Simulation summary

Calculations on hexagonal RbU(SO$_4$)$_2$ [P6$_3$/mmc, no. 194] with r²SCAN+U yield a principal component of the electric field gradient at the rubidium site of 1.46 ×10²¹ V/m², a Rb quadrupolar asymmetry parameter η$_Q$ of 0.00, a size of the Rb NMR quadrupolar coupling C$_Q$ of 4.71 MHz, a highest Rb NQR frequency of 2.36 MHz, a principal component of the electric field gradient at the sulfur site of 0.72 ×10²¹ V/m² and a S quadrupolar asymmetry parameter η$_Q$ of 0.00.
With r²SCAN+rVV10, we obtain for monoclinic C$_6$H$_6$NBr [P2$_1$/m, no. 11] a principal component of the electric field gradient at the nitrogen site of -9.43 ×10²¹ V/m², a N quadrupolar asymmetry parameter η$_Q$ of 0.17, a size of the N NMR quadrupolar coupling C$_Q$ of 4.66 MHz, a highest N NQR frequency of 3.70 MHz, a principal component of the electric field gradient at the bromine site of 70.1 ×10²¹ V/m² and a Br quadrupolar asymmetry parameter η$_Q$ of 0.09.
With r²SCAN+U, we obtain for tetragonal Na$_2$U$_2$O$_5$F$_2$ [I4/mmm, no. 139] a principal component of the electric field gradient at the sodium site of -1.21 ×10²¹ V/m², a Na quadrupolar asymmetry parameter η$_Q$ of 0.00, a size of the Na NMR quadrupolar coupling C$_Q$ of 3.03 MHz, a highest Na NQR frequency of 1.52 MHz, a principal component of the electric field gradient at the fluorine site of 3.65 ×10²¹ V/m² and a F quadrupolar asymmetry parameter η$_Q$ of 0.00.
Calculations on Ba2MgAg4Al3 [P-4m2] with r2SCAN meta-GGA yield a principal component of the electric field gradient at the barium site of -2.96 ×10²¹ V/m², a Ba quadrupolar asymmetry parameter η$_Q$ of 0.13, a size of the Ba NMR quadrupolar coupling C$_Q$ of 16.9 MHz, a highest Ba NQR frequency of 8.48 MHz, a principal component of the electric field gradient at the magnesium site of 1.67 ×10²¹ V/m² and a Mg quadrupolar asymmetry parameter η$_Q$ of 0.00.
Calculations on monoclinic Pd$_8$Al$_2$B [C2/m, no. 12] with r2SCAN meta-GGA yield a principal component of the electric field gradient at the aluminum site of 0.89 ×10²¹ V/m², an Al quadrupolar asymmetry parameter η$_Q$ of 0.62, a size of the Al NMR quadrupolar coupling C$_Q$ of 3.15 MHz, a highest Al NQR frequency of 0.887 MHz, a principal component of the electric field gradient at the boron site of 1.19 ×10²¹ V/m² and a B quadrupolar asymmetry parameter η$_Q$ of 0.48.
Calculations on trigonal NiVAsO$_6$ [P$\bar{3}$1c, no. 163] with r²SCAN+U yield a principal component of the electric field gradient at the nickel site of -0.43 ×10²¹ V/m², a Ni quadrupolar asymmetry parameter η$_Q$ of 0.00, a size of the Ni NMR quadrupolar coupling C$_Q$ of 1.69 MHz, a highest Ni NQR frequency of 0.844 MHz, a principal component of the electric field gradient at the vanadium site of 2.79 ×10²¹ V/m² and a V quadrupolar asymmetry parameter η$_Q$ of 0.00.
Calculations on rhombohedral RbPt$_2$S$_3$ [R$\bar{3}$m, no. 166] with r2SCAN meta-GGA yield a principal component of the electric field gradient at the rubidium site of -4.87 ×10²¹ V/m², a Rb quadrupolar asymmetry parameter η$_Q$ of 0.00, a size of the Rb NMR quadrupolar coupling C$_Q$ of 15.7 MHz, a highest Rb NQR frequency of 7.86 MHz, a principal component of the electric field gradient at the sulfur site of -6.40 ×10²¹ V/m² and a S quadrupolar asymmetry parameter η$_Q$ of 0.37.
With r²SCAN+rVV10, we obtain for monoclinic PON$_9$ [P2$_1$/c, no. 14] a principal component of the electric field gradient at the phosphorus site of -5.12 ×10²¹ V/m², a P quadrupolar asymmetry parameter η$_Q$ of 0.37, a principal component of the electric field gradient at the oxygen site of 7.13 ×10²¹ V/m², an O quadrupolar asymmetry parameter η$_Q$ of 0.18, a size of the O NMR quadrupolar coupling C$_Q$ of 4.41 MHz and a highest O NQR frequency of 1.32 MHz.